Simulation summary

At the ωB97M-V/SMD//B3LYP-D4 with no outer waters level, [Cr(C$_{6}$H$_{4}$O$_{2}$)(OH)(H$_{2}$O)$_{3}$]⁰(aq) (octahedral, quartet, ligand bound by 2 phenolic O; ligand, in any protonation state: catecholate) shows an intrinsic atomic orbital partial charge on chromium of 1.50 e, an IAO group charge of cat of -1.31 e, a ⟨q$_{IAO}$⟩ of the H₂O ligands of 0.14 e, a net charge of the coordinated OH group in the intrinsic atomic orbital basis of -0.61 e, an IAO partial charge of the most positively charged hydrogen atom of 0.437 e and a Cr spin population of 2.90.